DFT results

| formula | space group | case | functional | remark | electron affinity [eV] |
|---|---|---|---|---|---|
| chromium(II) bromide | P42/mnm | (001) surface, 3.7-Å-thick slab | r²SCAN | - | 5.0 |
| Sn3Ge3S4Se8 | - | nanosheet | r²SCAN+D3(BJ) | - | 5.5 |
| MgCd2Se2Te | P3m1 | (11-20) surface, 8.7-Å-thick slab | rMS-RPBEl | - | 3.6 |
| In2GaP2As | I-4m2 | (100) surface, 8.2-Å-thick slab | GGA-PBEsol | - | 4.1 |
| ZnAlPS | - | slab model of the (11-20) surface, ~13 Å thick, indexed on the ordered crystal's axes, outermost P replaced by As | HSE06 | - | 3.8 |
| BaVAsO6 | P312 | (11-20) surface, 5.0 Å film | HLE16 | - | 6.7 |
| SrRu2O6 | P-31m | (10-11) surface, 6.8 Å film | LDA | - | 4.6 |
| NaMoO3F | P21/m | (010) surface, 7.4-Å-thick slab | MS2 | - | 4.9 |
| Mg2SSe | I-42d | (110) surface, 8.2-Å-thick slab | rSCAN | - | 3.1 |
| CsTlTe | P3m1 | (11-20) surface, 7.5 Å film | HSE06 | - | 1.9 |
| HfZr2S6 | - | Ta substituting for Hf in a sheet, 1 in 4 | HSE12s | - | 5.2 |
| TlCdBr3 | Pnma | (010) surface, 8.2 Å film | HISS | doubtful: a label or description may not fit the structure that was computed | 2.5 |
| CdBr2 | R-3m | sheet, 2 layers | MVS | - | 3.5 |
| Cd2SSe | Pmmn | (001) surface, 7.8-Å-thick slab | r²SCAN | - | 4.8 |
| Cd2ZnWO6 | P21/c | (010) surface, 8.2-Å-thick slab | GGA-PBEsol | - | 4.2 |
| Ac2S2Te | P-3m1 | (10-11) surface, 11.1-Å-thick slab | HISS | - | 1.5 |
| Sr4CaS5 | I4/mmm | (100) surface, 8.4 Å film | HISS | - | 1.7 |
| Cs2NaCrF6 | Fm-3m | (110) surface, 12.2 Å film | r²SCAN+rVV10 | - | 2.3 |
| lanthanum iodide | Cmcm | nanosheet, 3-layer-thick film | HISS | - | 3.8 |
| Fr2MgF4 | I4/mmm | (100) surface, 10.5-Å-thick slab | GGA-PBEsol | - | 1.5 |
| Na2ZrTeO6 | R-3 | (11-20) surface, 8.3-Å-thick slab | r²SCAN | - | 4.4 |
| GaAl4PSb4 | Imm2 | (100) surface, 4.3-Å-thick slab | TASK | - | 3.2 |
| Pt2SSe2Te | P21 | nanosheet, 4-layer-thick film | r²SCAN | doubtful | 5.4 |
| Bi2InO4F | C2/m | (010) surface, 8.5-Å-thick slab | SG4 | - | 3.7 |
| Ga2BAs2Sb | Imm2 | (100) surface, 9.7 Å film | HSEsol+SOC | - | 4.1 |
| BeCN2 | I-4m2 | (100) surface, 14.8-Å-thick slab | HSE06 | - | 1.7 |
| InP | - | (100) film, about 14 Å thick | HISS | - | 3.8 |
| wurtzite boron phosphide | P63mc | (10-10) surface, 16.5-Å-thick slab | r²SCAN+D4 | - | 4.4 |
| RbNa2H3 | Immm | (100) surface, 7.6-Å-thick slab | SOGGA | - | 1.1 |
| YInO3 | Pnma | (001) surface, 10.9 Å film | r²SCAN+D3(BJ) | - | 3.4 |
| CaLa2HfO6 | P21/c | (010) surface, 11.9-Å-thick slab | BEEF-vdW | - | 2.7 |
| SrMg2O3 | Immm | (100) surface, 10.0-Å-thick slab | HSE06 | - | 1.8 |